Computed values

With HSE06 hybrid DFT, we obtain for substitutional W on the Ti site at the C54-TiSi₂(010)/Si(001) interface (1.35 × 10¹⁴ atoms per square centimeter) (remark: the contact is strongly strained; an idealized interface; the same calculation in r2SCAN failed its lab check) a segregation energy (from the interior of C54-TiSi2) of 0.01 eV.

Calculations on interstitial oxygen at the interface between C49-TiSi₂(131) and Si(111) (1.3 × 10¹⁴ atoms per square centimeter) with HSE06 hybrid DFT (remark: another sort of site lies lower; an idealized interface; the same calculation in r2SCAN failed its lab check) yield a segregation energy (from the interior of Si) of -0.70 eV, a segregation energy (from the interior of C49-TiSi2) of -2.76 eV, a partition energy (inside C49-TiSi2 less inside Si) of 2.06 eV and a shift of the electron barrier (doped less clean) of -0.06 eV.

Calculations on Te in place of As at the interface of In0.25Ga0.75As on GaAs(001) (1.56×10¹⁴ per cm²) with HSE06 hybrid DFT yield a segregation energy (from the interior of GaAs) of -0.07 eV, a segregation energy (from the interior of In0.25Ga0.75As) of 0.05 eV and a partition energy (inside In0.25Ga0.75As less inside GaAs) of -0.13 eV.

Calculations on Al substituting for Si at the TiSi(111)/Si(001) interface (0.56 × 10¹⁴ atoms per square centimeter) with r2SCAN meta-GGA (remark: the reference site may not be converged; an idealized interface; this method failed its lab check) yield a segregation energy (from the interior of Si) of -1.19 eV and a segregation energy (from the interior of TiSi) of -1.08 eV.

Calculations on an interfacial Sb_Ge or Sb_Si defect in the Si₀.₇₅Ge₀.₂₅/Si(001) heterostructure (1.69 × 10¹⁴ atoms per square centimeter) with HSE06 hybrid DFT (remark: the alloy is an ordered stand-in) yield a segregation energy (from the interior of Si) of -0.03 eV, a segregation energy (from the interior of Si0.75Ge0.25) of 0.01 eV and a partition energy (inside Si0.75Ge0.25 less inside Si) of -0.04 eV.

Calculations on germanium substituted for aluminum or gallium at the interface between Al₀.₂₅Ga₀.₇₅N and the GaN(0001) substrate (0.95 × 10¹⁴ atoms per square centimeter) with r2SCAN meta-GGA yield a segregation energy (from the interior of GaN) of 0.05 eV and a segregation energy (from the interior of Al0.25Ga0.75N) of -0.07 eV.

Calculations on S_As substitutional defect at the interface between Au(001) and GaAs(001) (1.56 × 10¹⁴ atoms per square centimeter) with r2SCAN meta-GGA (remark: the reference site may not be converged; a lone dopant may differ; an idealized interface; this method failed its lab check on Si and Ge) yield a segregation energy (from the interior of GaAs) of -0.92 eV.

Calculations on the O-on-As substitutional defect at the interface of In₀.₅Al₀.₅As on (001)-oriented In₀.₅Ga₀.₅As (1.44 × 10¹⁴ atoms per square centimeter) with HSE06 hybrid DFT yield a segregation energy (from the interior of In0.5Ga0.5As) of -1.02 eV, a segregation energy (from the interior of In0.5Al0.5As) of -0.01 eV, a partition energy (inside In0.5Al0.5As less inside In0.5Ga0.5As) of -1.00 eV and a shift of the band offsets (In0.5Al0.5As less In0.5Ga0.5As) of 0.02 eV.

Calculations on C replacing Si at the interface between C49-TiSi₂(131) and Si(111) (1.3 × 10¹⁴ atoms per square centimeter) with r2SCAN meta-GGA (remark: another sort of site lies lower; an idealized interface; this method failed its lab check) yield a segregation energy (from the interior of Si) of -0.51 eV, a segregation energy (from the interior of C49-TiSi2) of -1.01 eV, a partition energy (inside C49-TiSi2 less inside Si) of 0.50 eV and a shift of the electron barrier (doped less clean) of -0.03 eV.

Calculations on GaN(101̄0) contacted by Pt(311), with hydrogen in an interstitial site at the interface (0.67 × 10¹⁴ atoms per square centimeter) with r2SCAN meta-GGA (remark: the contact is strongly strained; the reference site may not be converged; an idealized interface; this method failed its lab check on Si and Ge) yield a segregation energy (from the interior of GaN) of -2.60 eV and a segregation energy (from the interior of Pt) of -1.69 eV.

Calculations on aluminum replacing silicon at the interface between type-A NiSi₂(111) and Si(111) (0.49 × 10¹⁴ atoms per square centimeter) with r2SCAN meta-GGA (remark: an idealized interface; this method failed its lab check) yield a segregation energy (from the interior of Si) of -1.55 eV, a segregation energy (from the interior of NiSi2) of 0.40 eV and a shift of the electron barrier (doped less clean) of 0.02 eV.

With r2SCAN meta-GGA, we obtain for SiO₂/Si(110):Al_Si, interface site, graded model (0.8 × 10¹⁴ atoms per square centimeter) (remark: a nearly equal site gives another shift; an idealized interface; this method failed its lab check) a segregation energy (from the interior of Si) of -0.91 eV.

Calculations on CoSi₂(001) contact on Si₀.₅Ge₀.₅(001) with Bi at the Ge or Si site of the interface (0.81 × 10¹⁴ atoms per square centimeter) with r2SCAN meta-GGA (remark: the contact is strongly strained; an idealized interface; this method failed its lab check) yield a segregation energy (from the interior of Si0.5Ge0.5) of -0.39 eV and a segregation energy (from the interior of CoSi2) of -1.46 eV.

With r2SCAN meta-GGA, we obtain for aluminum substituted for gallium or indium at the interface between In₀.₂₅Ga₀.₇₅N and the GaN(0001) substrate (0.71 × 10¹⁴ atoms per square centimeter) a segregation energy (from the interior of GaN) of -0.07 eV, a segregation energy (from the interior of In0.25Ga0.75N) of 0.01 eV and a shift of the band offsets (In0.25Ga0.75N less GaN) of 0.01 eV.

Calculations on germanium replacing silicon at the interface between CoSi₂(001) and Si(001), with half a layer of cobalt (1.69 × 10¹⁴ atoms per square centimeter) with HSE06 hybrid DFT (remark: the contact is strongly strained; an idealized interface; the same calculation in r2SCAN failed its lab check) yield a segregation energy (from the interior of Si) of -0.02 eV, a segregation energy (from the interior of CoSi2) of -0.61 eV and a partition energy (inside CoSi2 less inside Si) of 0.59 eV.

Calculations on B substituting for Si at the WSi₂(110)/Si(111) interface (1.95 × 10¹⁴ atoms per square centimeter) with r2SCAN meta-GGA (remark: the contact is strongly strained; the reference site may not be converged; a lone dopant may differ; an idealized interface; this method failed its lab check) yield a segregation energy (from the interior of Si) of -1.39 eV, a segregation energy (from the interior of WSi2) of -1.60 eV and a partition energy (inside WSi2 less inside Si) of 0.21 eV.

With r2SCAN meta-GGA, we obtain for Bi substituting for Si at the Y₃Si₅(0001)/Si(111) interface (0.65 × 10¹⁴ atoms per square centimeter) (remark: an idealized interface; this method failed its lab check) a segregation energy (from the interior of Si) of -0.70 eV and a segregation energy (from the interior of Y3Si5) of 0.34 eV.

With r2SCAN meta-GGA, we obtain for N incorporated on Ge or Si sites at the boundary between the Ge layer and the underlying Si(001) (1.69 × 10¹⁴ atoms per square centimeter) (remark: another sort of site lies lower) a segregation energy (from the interior of Si) of -0.04 eV, a segregation energy (from the interior of Ge) of -0.50 eV and a partition energy (inside Ge less inside Si) of 0.46 eV.

Calculations on an interfacial Tl_Ge or Tl_Si defect in the Si₀.₅Ge₀.₅/Si(111) heterostructure (0.65 × 10¹⁴ atoms per square centimeter) with r2SCAN meta-GGA (remark: the alloy is an ordered stand-in) yield a segregation energy (from the interior of Si) of -0.15 eV and a segregation energy (from the interior of Si0.5Ge0.5) of 0.05 eV.

With r2SCAN meta-GGA, we obtain for Se substituting for Si at the TiSi(111)/Si(001) interface (0.56 × 10¹⁴ atoms per square centimeter) (remark: an idealized interface; this method failed its lab check) a segregation energy (from the interior of Si) of -2.63 eV, a segregation energy (from the interior of TiSi) of -1.96 eV and a shift of the electron barrier (doped less clean) of 0.05 eV.

Calculations on the N-on-As substitutional defect at the interface of In₀.₅Al₀.₅As on (001)-oriented In₀.₅Ga₀.₅As (1.44 × 10¹⁴ atoms per square centimeter) with HSE06 hybrid DFT yield a segregation energy (from the interior of In0.5Ga0.5As) of -0.66 eV, a segregation energy (from the interior of In0.5Al0.5As) of -0.01 eV, a partition energy (inside In0.5Al0.5As less inside In0.5Ga0.5As) of -0.64 eV and a shift of the band offsets (In0.5Al0.5As less In0.5Ga0.5As) of 0.02 eV.

Calculations on Sn_Ga at the interface of Al(001) with As-terminated GaAs(001) (1.56 × 10¹⁴ atoms per square centimeter) with r2SCAN meta-GGA (remark: the reference site may not be converged; an idealized interface; this method failed its lab check on Si and Ge) yield a segregation energy (from the interior of GaAs) of -0.76 eV.

With r2SCAN meta-GGA, we obtain for H as an interstitial at the interface of TiN(111) on GaN(10-10) (0.76×10¹⁴ per cm²) (remark: the contact is strongly strained; the reference site may not be converged; an idealized interface; this method failed its lab check on Si and Ge) a segregation energy (from the interior of GaN) of -3.66 eV and a segregation energy (from the interior of TiN) of -3.53 eV.

With r2SCAN meta-GGA, we obtain for cadmium substituted for gallium or indium at the interface between In₀.₅Ga₀.₅As and the InP(001) substrate (0.72 × 10¹⁴ atoms per square centimeter) a segregation energy (from the interior of InP) of -0.19 eV and a segregation energy (from the interior of In0.5Ga0.5As) of 0.08 eV.

Calculations on substitutional Ni on the Ti site at the C54-TiSi₂(010)/Si(001) interface (1.35 × 10¹⁴ atoms per square centimeter) with HSE06 hybrid DFT (remark: another sort of site lies lower; the contact is strongly strained; an idealized interface; the same calculation in r2SCAN failed its lab check) yield a segregation energy (from the interior of C54-TiSi2) of -1.49 eV.

Calculations on Y replacing Ti at the interface between C49-TiSi₂(010) and Si(001) (1.69 × 10¹⁴ atoms per square centimeter) with r2SCAN meta-GGA (remark: the contact is strongly strained; a lone dopant may differ; an idealized interface; this method failed its lab check) yield a segregation energy (from the interior of C49-TiSi2) of -1.63 eV.

With r2SCAN meta-GGA, we obtain for an interfacial Al_Ge or Al_Si defect in the Si₀.₅Ge₀.₅/Si(111) heterostructure (1.95 × 10¹⁴ atoms per square centimeter) (remark: the alloy is an ordered stand-in) a segregation energy (from the interior of Si) of -0.31 eV, a segregation energy (from the interior of Si0.5Ge0.5) of 0.05 eV and a partition energy (inside Si0.5Ge0.5 less inside Si) of -0.35 eV.

With HSE06 hybrid DFT, we obtain for Pt in place of Er at the interface of Er3Si5(11-21) on Si(001) (1.69×10¹⁴ per cm²) (remark: another sort of site lies lower; an idealized interface; the same calculation in r2SCAN failed its lab check) a segregation energy (from the interior of Er3Si5) of -0.48 eV.

With HSE06 hybrid DFT, we obtain for In substituting for Si at the TiSi(101)/Si(001) interface (1.69 × 10¹⁴ atoms per square centimeter) (remark: an idealized interface; the same calculation in r2SCAN failed its lab check) a segregation energy (from the interior of Si) of -1.25 eV, a segregation energy (from the interior of TiSi) of -1.80 eV, a partition energy (inside TiSi less inside Si) of 0.55 eV and a shift of the electron barrier (doped less clean) of 0.03 eV.

Calculations on interstitial O at the PtSi(110)/Si₀.₅Ge₀.₅(111) interface (1.25 × 10¹⁴ atoms per square centimeter) with r2SCAN meta-GGA (remark: another sort of site lies lower; an idealized interface; this method failed its lab check) yield a segregation energy (from the interior of Si0.5Ge0.5) of -1.05 eV, a segregation energy (from the interior of PtSi) of -3.16 eV and a partition energy (inside PtSi less inside Si0.5Ge0.5) of 2.11 eV.

Calculations on N substituting for Si at the PtSi(110)/Si(111) interface (1.3 × 10¹⁴ atoms per square centimeter) with r2SCAN meta-GGA (remark: another sort of site lies lower; an idealized interface; this method failed its lab check) yield a segregation energy (from the interior of Si) of -1.54 eV, a segregation energy (from the interior of PtSi) of -3.35 eV, a partition energy (inside PtSi less inside Si) of 1.80 eV and a shift of the electron barrier (doped less clean) of 0.20 eV.

Calculations on NiSi₂(110)/Si(110) interface with B substituted for Si (1.59 × 10¹⁴ atoms per square centimeter) with r2SCAN meta-GGA (remark: a nearly equal site gives another shift; the reference site may not be converged; an idealized interface; this method failed its lab check) yield a segregation energy (from the interior of Si) of -0.63 eV, a segregation energy (from the interior of NiSi2) of -1.18 eV and a partition energy (inside NiSi2 less inside Si) of 0.55 eV.